Computed values

NbGe2 (P6422) / r2SCAN+SOC / density of states within about 0.4 eV of the Fermi energy: 0.332 states/eV per atom
Sc$_{3}$Rh$_{2}$Al(110) (P4/mmm), 9.1 Å film / hybrid DFT (HSE06) / work function: 3.97 eV
MnRhCoGe (F$\bar{4}$3m), Rh-site Pt (Pt$_{\mathrm{Rh}}$), 1 in 8 / DFT (PBEsol) / density of states within about 0.4 eV of the Fermi energy: 0.418 states/eV per atom / DOS spin polarization near E$_{F}$: 24.85 % / total spin moment m$_{s}$ of the cell: 41 μB / largest atomic spin magnetic moment: 3.382 μB
Ta$_{2}$Ni$_{3}$Al(10$\bar{1}$0) (P6$_{3}$/mmc), 8.4 Å film / DFT (r2SCAN) / specific surface energy: 2.81 J/m²
MgCdSTe(11$\bar{2}$0) (R3m), 8.6 Å film / AM05 / electron affinity: 3.45 eV
Y$_{3}$NiGa$_{3}$Si$_{2}$ (P31m), neutral Si vacancy (V$_{\mathrm{Si}}$), 27-atom cell, from the pure elements / DFT (r2SCAN) / ΔE$_{f}$: 1.23 eV
ZrPdGe (Pnma), (001) surface, 3.8 Å film / DFT (r2SCAN) / ⟨d$_{NN}$⟩: 2.555 Å / film thickness measured between the outermost atomic centers: 2.287 Å / smallest interatomic separation: 2.439 Å
MgY$_{2}$Pd$_{3}$Al$_{4}$ (P$\bar{4}$m2), neutral Y vacancy (V$_{\mathrm{Y}}$), 40-atom cell, from the pure elements / PET-OMAD-S (machine-learned potential) / ΔE$_{f}$: 3.65 eV